Calculated properties

Within MACE-MPA-0+D3(BJ) (machine-learned potential), triclinic Se5S4 (P1) (remark: doubtful: it relaxed to a cell whose proportions differ from the given one's by over 8%) is found to have a polycrystalline shear wave velocity of 1.371 km/s and a Debye temperature Θ_D from the average sound velocity of 151.5 K.

Within DFT (PBE), CsPbICl2 (P4/mmm) is found to have a polycrystalline shear wave velocity of 1.435 km/s and a Debye temperature Θ_D from the average sound velocity of 136.0 K.

Within PET-OMAD-S (machine-learned potential), Sn3Ge6Se2S4Te3 (Cm) is found to have a polycrystalline shear wave velocity of 1.926 km/s and a Debye temperature Θ_D from the average sound velocity of 222.3 K.

monoclinic Sr2HfNbO6 (strontium hafnium niobium oxide) (P21/c) was studied in SevenNet-0 (machine-learned potential), where its polycrystalline shear wave velocity equals 2.955 km/s and its Debye temperature Θ_D from the average sound velocity equals 412.1 K.

orthorhombic In3GaPSb3 (Pmm2) was studied in PET-OMAD-S (machine-learned potential), where its polycrystalline shear wave velocity equals 2.014 km/s and its Debye temperature Θ_D from the average sound velocity equals 214.2 K.

triclinic La2B4O8BrCl (P1) was studied in MACE-MPA-0 (machine-learned potential), where its polycrystalline shear wave velocity equals 2.742 km/s and its Debye temperature Θ_D from the average sound velocity equals 375.2 K.

Within PET-OMat-S (machine-learned potential), orthorhombic Sc2Hf5ZrN2 (scandium hafnium zirconium nitride) (Amm2) is found to have a polycrystalline shear wave velocity of 2.543 km/s and a Debye temperature Θ_D from the average sound velocity of 317.3 K.

Within SevenNet-l3i5 (machine-learned potential), trigonal Ba-Sr-Hg compound BaSr2Hg3 (P-3m1) is found to have a polycrystalline shear wave velocity of 1.340 km/s and a Debye temperature Θ_D from the average sound velocity of 136.7 K.

luzonite-type InGa3P4 (P-43m) was studied in PBEsol+D3, where its polycrystalline shear wave velocity equals 3.181 km/s and its Debye temperature Θ_D from the average sound velocity equals 380.2 K.

Within MACE-MPA-0 (machine-learned potential), monoclinic Si3CO8 (C2) is found to have a polycrystalline shear wave velocity of 4.382 km/s and a Debye temperature Θ_D from the average sound velocity of 612.6 K.

monoclinic Bi8TeSe5 (P2/m) was studied in GFN1-xTB (tight binding), where its polycrystalline shear wave velocity equals 1.839 km/s and its Debye temperature Θ_D from the average sound velocity equals 201.6 K.

Rh3Co4Ru5 (C2) was studied in SevenNet-0 (machine-learned potential), where its polycrystalline shear wave velocity equals 2.001 km/s and its Debye temperature Θ_D from the average sound velocity equals 286.3 K.

Within SevenNet-0 (machine-learned potential), InGaAl2O6 (R3) is found to have a polycrystalline shear wave velocity of 4.023 km/s and a Debye temperature Θ_D from the average sound velocity of 621.0 K.

Within SevenNet-0 (machine-learned potential), monoclinic Al2In2BP5 (Cm) is found to have a polycrystalline shear wave velocity of 2.854 km/s and a Debye temperature Θ_D from the average sound velocity of 348.4 K.

Within MACE-MPA-0 (machine-learned potential), cubic Co-Tc compound Co3Tc (Pm-3m) is found to have a polycrystalline shear wave velocity of 3.371 km/s and a Debye temperature Θ_D from the average sound velocity of 494.1 K.

trigonal Al6SbP2As3 (P31m) was studied in GFN1-xTB (tight binding), where its polycrystalline shear wave velocity equals 2.877 km/s and its Debye temperature Θ_D from the average sound velocity equals 342.4 K.